Simulation summary

formula & system & theory & remark & result \\
\hline
SiBrCl* → SiBr* + Cl* on the Si-terminated Mo3Si(110) surface & - & harmonic transition-state theory on rev-vdW-DF2 & this method missed its lab check on barriers & base-10 logarithm of the forward reaction rate constant in s⁻¹ at 200 °C 8.0; base-10 logarithm of the forward reaction rate constant in s⁻¹ at 300 °C 8.9; base-10 logarithm of the forward reaction rate constant in s⁻¹ at 400 °C 9.4; log10 of the reverse rate coefficient in s⁻¹ per surface site at 300 °C, for unit coverages of the reacting species 9.3 \\
the reaction N(CH3)2* + NH3* → HN(CH3)2* + NH2* on N/Ti-terminated TiN(100) & - & harmonic transition-state theory on RPBE//rev-vdW-DF2 & a lower minimum lies just before the saddle & log10 of the forward rate constant in site⁻¹ s⁻¹ at 200 °C and unit coverages 10.9; log10 of the forward rate constant in site⁻¹ s⁻¹ at 300 °C and unit coverages 11.2; log10 of the forward rate constant in site⁻¹ s⁻¹ at 400 °C and unit coverages 11.5 \\
reaction Cu(P(CH3)3)(Cp)* → Cu(Cp)* + P(CH3)3* on Al-terminated θ-CuAl2(001) & - & harmonic transition-state theory on r2SCAN+rVV10//rev-vdW-DF2 & the same calculation in rev-vdW-DF2 missed its lab check on barriers & base-10 logarithm of the forward reaction rate constant in s⁻¹ at 200 °C 8.4; base-10 logarithm of the forward reaction rate constant in s⁻¹ at 300 °C 9.1; base-10 logarithm of the forward reaction rate constant in s⁻¹ at 400 °C 9.7; log10 of the reverse rate coefficient in s⁻¹ per surface site at 300 °C, for unit coverages of the reacting species 3.5; common logarithm of the reaction probability per molecule striking the surface from the gas at 300 °C 0.0 \\
cyclo[C(CHCH3)CHCHCHCHCH](ads) + O(ads) → cyclo[C(CHCH2)CHCHCHCHCH](ads) + OH(ads) on Mo(110) & - & harmonic transition-state theory on RPBE//rev-vdW-DF2 & - & log10 of the forward rate constant in site⁻¹ s⁻¹ at 200 °C and unit coverages 1.4; log10 of the forward rate constant in site⁻¹ s⁻¹ at 300 °C and unit coverages 3.4; log10 of the forward rate constant in site⁻¹ s⁻¹ at 400 °C and unit coverages 4.8; log10 of the reverse rate coefficient in s⁻¹ per surface site at 300 °C, for unit coverages of the reacting species 8.0 \\
CH* + O* → OH* + C* on the Rh(111) surface & - & harmonic transition-state theory on rev-vdW-DF2 & this method missed its lab check on barriers & log10 of the forward rate constant in site⁻¹ s⁻¹ at 200 °C and unit coverages -5.3; log10 of the forward rate constant in site⁻¹ s⁻¹ at 300 °C and unit coverages -2.0; log10 of the forward rate constant in site⁻¹ s⁻¹ at 400 °C and unit coverages 0.3; log10 of the reverse rate coefficient in s⁻¹ per surface site at 300 °C, for unit coverages of the reacting species 2.6 \\
reaction Ru(tmm)* → Ru(CH2C(CH)CH2)* + H* on Ru/Si-terminated CsCl-type RuSi(110) & tmm: trimethylenemethane & harmonic transition-state theory on RPBE//rev-vdW-DF2 & - & base-10 logarithm of the forward reaction rate constant in s⁻¹ at 200 °C 0.8; base-10 logarithm of the forward reaction rate constant in s⁻¹ at 300 °C 2.9; base-10 logarithm of the forward reaction rate constant in s⁻¹ at 400 °C 4.4; log10 of the reverse rate coefficient in s⁻¹ per surface site at 300 °C, for unit coverages of the reacting species 5.2 \\
AlH2(N(CH3)3)* → AlH2* + N(CH3)3* on the Ru(0001) surface & - & harmonic transition-state theory on r2SCAN+rVV10//rev-vdW-DF2 & the same calculation in rev-vdW-DF2 missed its lab check on barriers & base-10 logarithm of the forward reaction rate constant in s⁻¹ at 200 °C -2.0; base-10 logarithm of the forward reaction rate constant in s⁻¹ at 300 °C 0.7; base-10 logarithm of the forward reaction rate constant in s⁻¹ at 400 °C 2.7; log10 of the reverse rate coefficient in s⁻¹ per surface site at 300 °C, for unit coverages of the reacting species 5.5 \\
H-transfer step from adsorbed CH3NHCH2C to the Ni(111) surface, CH3NHCH2C* → CH3NHCHC* + H* & - & harmonic transition-state theory on r2SCAN+rVV10//rev-vdW-DF2 & the same calculation in rev-vdW-DF2 missed its lab check on barriers & base-10 logarithm of the forward reaction rate constant in s⁻¹ at 200 °C 8.7; base-10 logarithm of the forward reaction rate constant in s⁻¹ at 300 °C 9.5; base-10 logarithm of the forward reaction rate constant in s⁻¹ at 400 °C 10.0; log10 of the reverse rate coefficient in s⁻¹ per surface site at 300 °C, for unit coverages of the reacting species 5.9 \\